Q: What does DFT-PBEsol give for Th2Al (I4/mcm)?
A: The clean-limit coherence length is 296 nm, the product λ⟨ω²⟩ of EPC constant and mean square phonon frequency is 100 meV², the spread of SC gap Δ(k) over the FS is 30 %, the London magnetic penetration depth of the defect-free crystal is 59 nm and the electron-phonon-coupling-weighted log-average phonon energy is 9.5 meV.

Q: What does DFT-PBEsol give for tetragonal YC₂?
A: The clean-limit coherence length is 351 nm, the product λ⟨ω²⟩ of EPC constant and mean square phonon frequency is 1111 meV², the spread of SC gap Δ(k) over the FS is 25 %, the London magnetic penetration depth of the defect-free crystal is 35 nm and the electron-phonon-coupling-weighted log-average phonon energy is 25.5 meV.

Q: What does DFT-PBEsol give for Cr3Si-type Nb₃Si?
A: The clean-limit coherence length is 6 nm, the product λ⟨ω²⟩ of EPC constant and mean square phonon frequency is 589 meV², the spread of SC gap Δ(k) over the FS is 48 %, the London magnetic penetration depth of the defect-free crystal is 76 nm and the electron-phonon-coupling-weighted log-average phonon energy is 18.0 meV.